Relaxed structures from a DFT study of these cases:
- an O vacancy with added 2 F near the interface of Al2O3 on cation-terminated In0.5Ga0.5As(001)
- an O vacancy near the interface of Al2O3 on cation-terminated In0.5Ga0.5As(001)

They can include metastable forms and reference structures, such as a clean host or a free molecule. Learned potentials proposed many of the starting structures, and made any amorphous part.

A periodic cell (Al58As48F2Ga28H2In28O97, charge -2), relaxed in r2SCAN:
263
Lattice="11.849 0 0 0 11.7451 0 0.4268 0.5867 31.418" pbc="T T T"
In 0.456 0.114 0.056
Ga 9.177 3.114 0.062
O 7.926 10.619 0.11
In 11.399 6.603 0.32
In 6.173 0.072 0.435
Ga 2.667 3.458 0.365
Ga 2.916 9.177 0.891
Ga 8.955 9.269 0.915
As 7.612 1.9 1.632
As 4.208 5.03 1.583
As 10.205 4.736 1.7
As 1.636 1.719 1.831
As 7.413 7.57 1.757
As 1.462 7.556 1.893
As 10.509 10.85 1.89
As 4.419 10.693 2.007
In 5.839 3.47 2.927
In 11.87 3.279 3.145
Ga 8.949 0.435 3.212
Ga 8.793 6.198 3.217
Ga 2.913 6.115 3.302
In 6.003 9.059 3.34
In 11.881 9.226 3.346
Ga 2.991 0.431 3.384
As 4.445 1.936 4.673
As 10.253 1.904 4.719
As 7.463 4.706 4.669
As 4.26 7.687 4.744
As 10.241 7.666 4.695
As 7.588 10.661 4.704
As 1.556 4.688 4.777
As 1.673 10.637 4.815
In 5.977 0.393 6.135
In 5.922 6.226 6.137
Ga 8.915 9.169 6.15
In 11.857 0.4 6.154
Ga 3.01 3.284 6.174
Ga 8.867 3.316 6.166
In 11.843 6.231 6.18
Ga 3.008 9.166 6.251
As 7.536 7.702 7.625
As 10.285 10.637 7.633
As 1.64 1.827 7.654
As 7.553 1.831 7.673
As 4.356 4.76 7.657
As 10.243 4.769 7.66
As 1.61 7.69 7.673
As 4.388 10.669 7.659
Ga 2.999 0.361 9.108
Ga 8.937 0.358 9.097
In 5.967 3.315 9.123
In 11.875 3.299 9.095
Ga 2.992 6.222 9.093
Ga 8.9 6.249 9.093
In 5.962 9.175 9.105
In 11.871 9.181 9.112
As 4.367 1.833 10.583
As 10.305 1.813 10.596
As 1.615 4.788 10.573
As 7.57 4.793 10.601
As 4.371 7.669 10.573
As 10.283 7.693 10.585
As 1.622 10.646 10.588
As 7.584 10.625 10.577
In 6.021 0.393 12.017
Ga 2.987 3.315 11.994
Ga 8.961 3.331 12.023
Ga 2.971 9.126 11.982
Ga 8.932 9.153 12.042
In 11.886 0.345 12.095
In 11.888 6.247 12.071
In 5.988 6.25 12.079
As 4.388 10.583 13.363
As 1.625 1.908 13.491
As 7.61 1.893 13.492
As 4.368 4.748 13.492
As 10.272 10.582 13.549
As 10.322 4.761 13.564
As 1.618 7.729 13.561
As 7.619 7.682 13.58
Ga 3.046 0.341 14.729
Ga 8.99 0.438 14.937
Ga 2.997 6.197 14.927
In 6 9.242 14.905
In 5.938 3.271 14.972
In 11.934 3.357 15.09
Ga 8.974 6.188 15.076
In 11.769 9.063 15.097
As 1.593 10.785 16.191
As 4.481 1.549 16.299
As 4.449 7.676 16.345
As 7.441 10.873 16.352
As 10.419 1.741 16.492
As 7.627 4.591 16.509
As 1.766 4.799 16.525
As 10.307 7.522 16.738
Ga 2.84 9.132 17.405
Ga 9.033 9.506 17.505
Ga 3.069 2.964 17.62
In 6.183 6.335 17.73
In 0.407 0.509 18.037
Ga 8.904 2.902 18.006
F 10.487 10.727 17.994
O 1.527 8.026 18.168
In 6.062 0.52 18.267
In 0.434 6.232 18.349
F 7.064 8.163 18.472
O 1.657 2.15 18.575
O 7.915 1.526 18.889
O 4.375 3.33 18.935
H 9.604 3.836 19.032
O 2.761 10.077 19.093
O 8.594 10.024 19.264
O 3.443 6.019 19.516
O 4.335 0.705 19.581
Al 1.372 8.998 19.616
O 5.62 10.178 19.744
O 0.795 4.623 19.776
Al 4.617 4.808 19.822
O 6.113 5.801 19.775
Al 7.104 9.302 19.853
O 11.521 9.277 19.885
Al 10.257 10.618 20.01
O 11.841 11.704 20.007
Al 1.208 2.952 20.072
Al 4.004 10.8 20.153
O 11.841 6.941 20.51
Al 4.421 2.228 20.581
Al 8.102 1.431 20.708
O 11.524 2.476 20.799
O 6.339 2.152 20.858
O 9.668 0.459 21.024
Al 3.158 6.809 21.001
O 2.325 8.317 20.951
O 2.662 2.921 21.091
O 7.244 8.153 21.2
Al 0.53 5.492 21.267
O 4.828 3.977 21.384
Al 6.253 6.658 21.365
Al 11.057 8.343 21.377
O 8.637 3.052 21.479
O 9.658 9.598 21.465
Al 11.523 0.799 21.605
O 3.216 10.605 21.815
O 7.425 11.848 21.839
Al 10.365 3.249 21.936
Al 6.793 3.624 21.89
O 2.199 5.646 21.999
O 4.614 6.895 21.99
O 4.38 1.149 22.148
O 11.023 4.878 22.229
O 6.998 5.378 22.333
O 1.331 0.919 22.385
Al 3.127 4.053 22.455
O 9.944 7.368 22.461
Al 8.549 8.526 22.497
Al 2.21 9.226 22.491
Al 6.069 1.008 22.559
O 0.402 9.008 22.563
Al 9.086 11.371 22.716
Al 2.94 12.094 22.828
O 10.953 11.409 23.011
O 11.087 2.283 23.234
O 6.605 2.611 23.318
Al 10.346 6.005 23.485
O 1.657 3.725 23.602
O 2.945 8.072 23.643
O 4.22 4.715 23.701
O 8.591 9.911 23.682
Al 1.103 2.033 23.791
Al 3.85 6.52 23.822
O 7.652 7.624 23.813
Al 11.87 10.199 23.845
O 8.919 1.075 23.867
Al 7.36 5.92 24.02
O 1.853 10.306 24.092
O 9.023 5.104 24.183
O 2.876 1.29 24.345
O 6.249 12.112 24.313
O 11.82 6.321 24.435
Al 7.423 1.674 24.543
Al 1.242 5.068 24.747
O 5.319 6.749 24.758
Al 10.382 1.585 24.852
Al 2.46 8.948 25.117
Al 8.212 8.872 25.101
O 12.161 1.349 25.203
O 6.873 4.724 25.215
O 11.069 9.5 25.241
Al 5.107 4.642 25.257
O 2.691 5.901 25.262
O 6.389 9.472 25.374
O 9.531 7.488 25.525
Al 8.622 4.057 25.65
O 10.322 3.278 25.728
Al 11.465 7.723 25.714
Al 6.116 11.159 25.809
Al 3.76 1.441 25.881
Al 5.435 8.098 25.924
O 7.911 2.434 25.999
O 4.699 2.998 25.956
O 1.299 8.266 26.216
O 3.777 8.714 26.234
O 9.803 12.148 26.209
O 1.099 4.243 26.307
O 4.617 11.752 26.484
O 8.629 9.621 26.694
Al 10.324 10.433 26.715
Al 0.801 0.975 26.827
O 4.604 5.316 26.931
Al 2.682 5.055 27.049
Al 9.436 6.596 27.049
O 2.451 1.444 27.105
Al 11.471 3.601 27.076
O 11.202 6.531 27.063
O 6.633 7.409 27.071
O 12.147 11.105 27.065
O 8.828 4.963 27.173
O 6.991 11.979 27.151
Al 8.525 1.161 27.302
Al 2.647 8.045 27.626
Al 4.942 3.605 27.739
O 11.608 2 27.831
O 1.954 6.399 27.995
Al 7.648 8.763 28.049
O 3.182 3.752 28.207
Al 5.69 6.275 28.16
O 10.85 9.397 28.226
Al 5.466 12.016 28.336
O 4.969 2.016 28.441
O 8.946 2.538 28.425
O 6.396 4.523 28.428
O 8.908 7.41 28.449
O 4.208 7.508 28.416
O 6.059 9.653 28.43
Al 12.143 6.155 28.487
Al 8.164 4.106 28.63
Al 0.39 10.366 28.639
Al 3.137 1.897 28.75
O 11.801 4.431 28.668
O 1.989 9.47 28.704
O 9.289 11.937 28.755
O 3.76 11.829 29.11
Al 10.567 1.377 29.18
Al 10.002 8.424 29.485
Al 5.229 8.497 29.469
O 8.44 9.441 29.522
O 6.252 7.067 29.726
O 11.462 7.156 29.704
O 11.771 11.734 29.707
Al 3.057 10.426 29.775
Al 8.124 11.108 29.783
O 6.572 11.982 29.799
O 1.777 2.084 29.895
Al 0.693 3.485 30.019
O 8.703 4.649 30.196
O 10.966 2.592 30.558
O 4.196 9.332 30.612
H 4.118 3.353 30.806
O 1.472 4.654 31.053
O 10.428 8.791 31.21
O 2.164 10.787 31.241
In 7.084 5.97 31.404

A periodic cell (Al58As48F2Ga28H2In28O97, charge -1, net moment 1 μB), relaxed in r2SCAN:
263
Lattice="11.849 0 0 0 11.7451 0 0.4268 0.5867 31.418" pbc="T T T"
In 6.624 5.52 0.006
In 0.46 0.116 0.054
Ga 9.152 3.121 0.079
O 7.918 10.615 0.113
Ga 2.673 3.397 0.317
In 11.419 6.606 0.301
In 6.168 0.073 0.438
Ga 2.92 9.183 0.879
Ga 8.977 9.281 0.887
As 7.633 1.867 1.648
As 4.287 4.91 1.555
As 10.232 4.731 1.685
As 1.656 1.7 1.829
As 7.479 7.548 1.763
As 1.506 7.526 1.868
As 10.533 10.831 1.893
As 4.429 10.679 2.003
In 5.873 3.384 3.001
In 0.043 3.264 3.136
Ga 8.987 0.417 3.223
Ga 8.84 6.155 3.232
Ga 3.008 6.114 3.255
In 6.005 9.035 3.318
In 0.06 9.185 3.336
Ga 3.003 0.405 3.387
As 4.455 1.884 4.7
As 10.285 1.891 4.719
As 1.622 4.681 4.716
As 7.492 4.683 4.679
As 10.272 7.635 4.692
As 4.302 7.66 4.742
As 7.616 10.622 4.675
As 1.686 10.608 4.806
In 6.011 0.341 6.141
Ga 8.943 9.141 6.146
In 11.879 0.374 6.157
Ga 3.028 3.268 6.171
Ga 8.897 3.292 6.175
In 5.954 6.199 6.153
In 11.894 6.196 6.158
Ga 3.024 9.142 6.243
As 1.659 1.808 7.647
As 10.282 4.747 7.646
As 7.562 7.684 7.624
As 10.303 10.616 7.627
As 7.578 1.802 7.664
As 4.373 4.738 7.653
As 1.635 7.666 7.664
As 4.407 10.634 7.655
Ga 3.021 0.341 9.104
Ga 8.957 0.334 9.101
In 5.985 3.285 9.114
In 11.895 3.274 9.101
Ga 3.013 6.201 9.097
Ga 8.935 6.23 9.086
In 5.982 9.148 9.113
In 11.89 9.157 9.104
As 4.385 1.812 10.577
As 10.323 1.79 10.595
As 1.632 4.769 10.57
As 7.591 4.772 10.579
As 4.388 7.646 10.575
As 10.306 7.674 10.58
As 1.638 10.626 10.577
As 7.599 10.606 10.575
In 6.035 0.374 12.018
Ga 3.003 3.296 11.992
Ga 8.974 3.313 12.019
Ga 2.987 9.11 11.981
Ga 8.949 9.133 12.039
In 11.906 0.324 12.098
In 6.009 6.222 12.078
In 11.906 6.228 12.072
As 4.4 10.569 13.362
As 1.642 1.893 13.49
As 7.62 1.878 13.487
As 4.381 4.727 13.489
As 10.285 10.563 13.544
As 10.332 4.745 13.557
As 1.632 7.715 13.557
As 7.635 7.663 13.574
Ga 3.062 0.327 14.733
Ga 8.999 0.42 14.932
Ga 3.012 6.185 14.925
In 6.011 9.219 14.899
In 5.95 3.253 14.978
In 11.938 3.34 15.087
Ga 8.987 6.17 15.076
In 11.786 9.05 15.099
As 1.602 10.779 16.189
As 4.49 1.535 16.309
As 4.457 7.663 16.345
As 7.447 10.856 16.342
As 10.415 1.73 16.487
As 7.636 4.581 16.509
As 1.769 4.788 16.516
As 10.32 7.507 16.734
Ga 2.853 9.13 17.403
Ga 9.048 9.496 17.498
Ga 3.069 2.953 17.624
In 6.196 6.327 17.73
In 0.403 0.505 18.03
Ga 8.894 2.879 18.006
F 10.502 10.706 17.964
O 1.528 8.035 18.163
In 6.061 0.486 18.274
In 0.467 6.233 18.349
F 7.064 8.165 18.468
O 1.649 2.148 18.573
O 7.893 1.509 18.891
O 4.366 3.34 18.935
H 9.594 3.8 19.041
O 2.774 10.077 19.089
O 8.601 10.028 19.251
O 3.42 6.025 19.515
O 4.332 0.717 19.581
Al 1.373 9.011 19.61
O 5.638 10.217 19.715
O 0.779 4.623 19.769
Al 4.6 4.819 19.821
O 6.097 5.811 19.776
Al 7.109 9.309 19.842
O 11.524 9.284 19.884
Al 10.252 10.619 20.014
O 11.822 11.713 20.001
Al 1.197 2.952 20.069
Al 4.005 10.812 20.152
O 11.828 6.939 20.496
Al 4.414 2.239 20.583
Al 8.086 1.439 20.713
O 11.514 2.481 20.803
O 6.329 2.167 20.865
O 2.313 8.324 20.95
O 9.652 0.465 21.029
Al 3.142 6.815 21.002
O 2.65 2.927 21.089
O 7.229 8.167 21.197
Al 0.515 5.493 21.261
O 4.812 3.99 21.384
Al 6.24 6.67 21.365
Al 11.051 8.343 21.37
O 8.625 3.06 21.482
O 9.652 9.593 21.455
Al 11.51 0.805 21.603
O 3.211 10.614 21.81
Al 10.353 3.254 21.937
Al 6.784 3.638 21.894
O 7.411 11.865 21.853
O 2.182 5.651 21.997
O 4.6 6.904 21.988
O 4.368 1.16 22.152
O 11.01 4.884 22.228
O 6.987 5.392 22.337
O 1.317 0.925 22.387
Al 3.115 4.061 22.453
O 9.934 7.373 22.459
Al 8.542 8.536 22.493
Al 2.2 9.235 22.487
Al 6.055 1.026 22.571
O 0.391 9.012 22.562
Al 9.071 11.396 22.727
Al 2.928 12.101 22.828
O 10.938 11.42 23.011
O 11.072 2.297 23.242
O 6.591 2.631 23.327
Al 10.333 6.009 23.481
O 1.647 3.734 23.605
O 2.935 8.083 23.642
O 4.207 4.726 23.702
O 8.584 9.925 23.677
Al 1.089 2.043 23.791
Al 3.84 6.532 23.819
O 7.641 7.642 23.813
Al 11.858 10.207 23.837
O 8.905 1.094 23.882
Al 7.347 5.937 24.024
O 1.842 10.316 24.087
O 9.01 5.123 24.201
O 2.862 1.294 24.35
O 6.235 12.134 24.329
O 11.803 6.333 24.435
Al 7.409 1.698 24.556
Al 1.228 5.08 24.741
O 5.309 6.764 24.756
Al 10.367 1.61 24.861
Al 8.204 8.892 25.097
Al 2.448 8.959 25.113
O 12.146 1.378 25.213
O 6.859 4.744 25.226
O 11.057 9.517 25.24
Al 5.094 4.65 25.253
O 2.676 5.914 25.259
O 6.382 9.49 25.381
O 9.513 7.51 25.535
O 10.3 3.3 25.746
Al 8.601 4.08 25.67
Al 11.449 7.737 25.709
Al 6.109 11.177 25.821
Al 3.745 1.45 25.882
Al 5.427 8.114 25.917
O 7.893 2.456 26.017
O 4.682 3.01 25.961
O 1.286 8.28 26.216
O 3.766 8.727 26.233
O 9.79 12.176 26.226
O 1.083 4.263 26.31
O 4.609 11.769 26.501
O 8.621 9.644 26.694
Al 10.316 10.455 26.708
Al 0.787 0.998 26.833
O 4.584 5.331 26.925
Al 2.666 5.07 27.039
O 2.438 1.458 27.111
Al 11.458 3.619 27.079
O 11.185 6.542 27.058
Al 9.419 6.61 27.051
O 6.614 7.427 27.083
O 12.134 11.127 27.067
O 8.8 4.982 27.205
O 6.982 11.999 27.168
Al 8.51 1.194 27.319
Al 2.634 8.06 27.618
Al 4.918 3.623 27.737
O 11.594 2.022 27.845
O 1.947 6.415 27.993
Al 7.647 8.786 28.042
O 3.16 3.77 28.209
Al 5.66 6.29 28.154
O 10.843 9.412 28.222
Al 5.453 12.045 28.339
O 6.356 4.551 28.445
O 4.197 7.523 28.42
O 6.063 9.669 28.435
O 4.956 2.04 28.451
O 8.911 2.576 28.465
Al 12.134 6.17 28.472
O 8.895 7.422 28.458
Al 12.229 10.383 28.637
Al 8.115 4.137 28.664
O 11.783 4.451 28.675
O 1.979 9.486 28.703
Al 3.123 1.915 28.752
O 9.274 11.967 28.77
O 3.748 11.852 29.121
Al 10.556 1.395 29.193
Al 10.002 8.438 29.476
Al 5.218 8.522 29.457
O 8.44 9.454 29.525
O 6.226 7.079 29.744
O 11.452 7.158 29.696
O 11.759 11.749 29.714
Al 3.047 10.442 29.77
Al 8.111 11.121 29.781
O 6.558 11.995 29.809
O 1.76 2.098 29.902
Al 0.677 3.501 30.018
O 8.541 4.671 30.296
O 10.939 2.626 30.562
O 4.194 9.35 30.605
H 4.129 3.308 30.759
O 1.485 4.649 31.058
O 10.45 8.803 31.197
O 2.157 10.787 31.244

A periodic cell (Al58As48F2Ga28H2In28O97), relaxed in r2SCAN:
263
Lattice="11.849 0 0 0 11.7451 0 0.4268 0.5867 31.418" pbc="T T T"
In 6.551 5.617 0.036
In 0.5 0.085 0.114
Ga 9.092 3.099 0.076
O 7.911 10.611 0.117
Ga 2.683 3.297 0.241
In 11.445 6.609 0.307
In 6.154 0.069 0.43
Ga 8.995 9.284 0.849
Ga 2.948 9.177 0.897
As 4.393 4.752 1.515
As 10.259 4.7 1.648
As 7.654 1.817 1.66
As 7.551 7.485 1.749
As 1.705 1.686 1.846
As 1.565 7.486 1.854
As 10.56 10.787 1.904
As 4.459 10.66 2.016
In 0.07 3.249 3.13
In 5.942 3.294 3.087
Ga 9.041 0.395 3.238
Ga 3.128 6.103 3.204
Ga 8.908 6.095 3.245
In 6.035 8.995 3.299
In 0.106 9.138 3.347
Ga 3.042 0.378 3.413
As 1.706 4.67 4.648
As 7.659 10.582 4.643
As 4.485 1.838 4.737
As 10.329 1.88 4.72
As 7.538 4.668 4.696
As 4.356 7.631 4.735
As 10.311 7.601 4.689
As 1.71 10.589 4.805
In 0.121 6.172 6.139
In 6.065 0.296 6.16
In 11.918 0.365 6.176
Ga 3.063 3.266 6.179
Ga 8.95 3.283 6.191
In 6.004 6.188 6.18
Ga 3.055 9.128 6.24
Ga 8.985 9.123 6.151
As 1.689 1.815 7.647
As 10.339 4.745 7.636
As 7.599 7.69 7.63
As 10.33 10.613 7.622
As 7.62 1.799 7.653
As 4.405 4.737 7.652
As 1.671 7.661 7.655
As 4.437 10.613 7.654
Ga 3.055 0.344 9.107
Ga 8.989 0.342 9.113
In 6.03 3.291 9.116
In 11.93 3.277 9.127
Ga 3.05 6.208 9.107
Ga 8.988 6.24 9.092
In 6.011 9.145 9.14
In 11.923 9.159 9.106
As 4.428 1.822 10.558
As 10.345 1.803 10.605
As 1.664 4.79 10.571
As 7.619 4.798 10.575
As 4.411 7.653 10.591
As 10.333 7.697 10.584
As 1.661 10.636 10.571
As 7.617 10.634 10.572
In 6.059 0.396 12.04
Ga 3.057 3.318 11.977
Ga 8.995 3.341 12.036
Ga 3.006 9.127 12.001
Ga 8.963 9.17 12.042
In 11.928 0.333 12.113
In 6.046 6.251 12.111
In 11.945 6.263 12.081
As 1.711 1.897 13.449
As 4.411 10.599 13.372
As 7.636 1.906 13.502
As 4.405 4.748 13.497
As 10.353 4.798 13.544
As 1.641 7.759 13.585
As 7.632 7.757 13.587
As 10.283 10.598 13.554
Ga 3.09 0.349 14.774
Ga 3.042 6.224 14.941
Ga 9 0.449 14.974
In 5.938 3.245 15.006
In 12.021 3.372 14.991
In 6.017 9.324 14.972
Ga 9.009 6.267 15.051
In 11.768 9.103 15.132
As 1.585 10.82 16.226
As 4.51 1.532 16.374
As 10.504 1.8 16.387
As 7.62 4.715 16.405
As 4.455 7.727 16.374
As 7.412 10.988 16.442
As 1.772 4.811 16.497
As 10.264 7.625 16.752
Ga 2.784 9.125 17.433
Ga 3.042 2.968 17.609
In 6.306 6.505 17.715
Ga 8.758 9.479 17.714
Ga 9.115 3.236 17.76
In 0.353 0.565 18.042
F 10.383 10.742 18.067
In 0.313 6.223 18.241
O 1.498 7.968 18.192
F 7.432 8.139 18.306
In 6.082 0.594 18.51
O 1.614 2.22 18.614
O 8.146 1.941 18.671
H 9.947 4.194 18.689
O 4.351 3.329 18.902
O 2.673 10.037 19.124
O 8.445 10.274 19.414
O 4.082 0.769 19.554
O 3.498 5.897 19.588
Al 1.304 8.915 19.649
O 6.166 5.966 19.749
O 0.766 4.733 19.792
Al 4.8 4.79 19.757
O 5.554 10.348 19.845
O 11.504 9.393 19.953
Al 10.203 10.699 19.98
O 11.674 11.853 20.009
Al 1.211 3.069 20.083
Al 3.874 10.858 20.141
Al 8.32 1.714 20.391
Al 4.362 2.24 20.547
O 11.763 7.055 20.487
O 6.574 1.381 20.594
Al 7.108 9.979 20.582
O 11.526 2.587 20.838
Al 3.149 6.784 20.981
O 2.307 8.292 20.984
O 9.507 0.573 21.102
O 2.732 3.094 21.132
O 5.376 3.733 21.076
O 8.652 3.259 21.331
Al 0.443 5.624 21.254
Al 6.259 6.801 21.338
O 7.193 8.321 21.331
Al 10.998 8.425 21.407
O 9.614 9.687 21.523
Al 11.47 0.884 21.629
O 3.119 10.656 21.826
Al 6.945 3.772 21.912
Al 10.371 3.354 21.952
O 2.1 5.72 22.049
O 4.596 6.908 21.987
O 7.286 11.096 21.987
O 4.44 1.16 22.095
Al 6.166 0.757 22.342
O 1.315 1.034 22.345
O 10.991 4.974 22.274
O 6.996 5.508 22.352
O 9.895 7.414 22.49
Al 2.173 9.242 22.508
Al 2.838 4.122 22.579
Al 8.514 8.546 22.606
O 0.368 8.997 22.607
Al 9.1 11.256 22.718
Al 2.946 0.452 22.762
O 6.744 2.444 23.023
O 10.979 11.43 22.985
O 10.987 2.31 23.245
O 4.188 4.698 23.542
Al 10.274 6.071 23.544
O 1.483 3.749 23.673
Al 3.831 6.544 23.729
O 2.939 8.097 23.665
O 8.88 0.964 23.841
Al 1.026 2.024 23.816
O 8.751 9.858 23.829
O 7.612 7.657 23.925
Al 11.843 10.205 23.87
Al 7.267 5.966 24.069
O 1.805 10.3 24.144
O 8.954 5.143 24.238
O 2.817 1.344 24.312
O 6.194 12.105 24.26
Al 7.384 1.637 24.427
O 11.755 6.376 24.492
O 5.281 6.708 24.732
Al 1.135 5.116 24.803
Al 10.282 1.583 24.868
Al 2.434 8.951 25.14
O 12.074 1.355 25.216
Al 4.986 4.679 25.208
O 6.765 4.67 25.161
O 2.682 5.825 25.213
Al 8.212 8.88 25.186
O 11.071 9.53 25.301
O 6.373 9.494 25.404
O 9.51 7.513 25.59
Al 8.528 4.061 25.683
O 10.244 3.295 25.786
Al 11.425 7.759 25.774
Al 6.083 11.194 25.779
Al 3.704 1.457 25.852
O 7.863 2.407 25.888
O 4.582 3.046 25.926
Al 5.422 8.099 25.886
O 1.287 8.252 26.257
O 3.763 8.676 26.252
O 9.748 12.18 26.258
O 1.024 4.273 26.353
O 4.58 11.783 26.461
Al 10.293 10.463 26.733
Al 0.745 0.995 26.831
O 8.609 9.638 26.767
O 4.525 5.346 26.916
Al 2.631 5.046 27.041
O 2.398 1.456 27.09
Al 11.401 3.607 27.114
O 11.155 6.516 27.096
Al 9.39 6.591 27.087
O 6.572 7.416 27.089
O 12.106 11.134 27.112
O 8.676 5.001 27.217
O 6.948 11.99 27.161
Al 8.447 1.235 27.321
Al 2.627 8.035 27.64
Al 4.859 3.635 27.715
O 11.551 2.002 27.874
O 1.933 6.389 28.002
Al 7.631 8.779 28.084
O 3.112 3.755 28.214
Al 5.584 6.307 28.159
O 10.846 9.382 28.227
Al 5.443 12.058 28.319
O 4.925 2.042 28.405
O 8.618 2.632 28.442
O 6.227 4.598 28.497
Al 12.123 6.143 28.491
O 8.87 7.403 28.502
O 4.167 7.511 28.482
O 6.064 9.663 28.464
Al 0.394 10.332 28.644
Al 3.094 1.898 28.733
Al 7.961 4.198 28.709
O 11.732 4.434 28.71
O 1.991 9.466 28.725
O 9.27 12.03 28.807
O 3.733 11.85 29.104
Al 10.664 1.264 29.258
Al 10.005 8.425 29.485
Al 5.208 8.534 29.473
O 8.457 9.467 29.546
O 11.451 7.139 29.712
O 6.227 7.099 29.756
Al 3.054 10.443 29.783
Al 8.101 11.137 29.779
O 11.797 11.67 29.768
O 6.539 11.997 29.805
O 1.725 2.064 29.899
Al 0.644 3.472 30.027
O 8.33 4.718 30.416
O 10.888 2.6 30.549
O 4.21 9.365 30.624
H 4.144 3.222 30.689
O 1.502 4.601 31.05
O 10.483 8.805 31.192
O 2.184 10.777 31.269
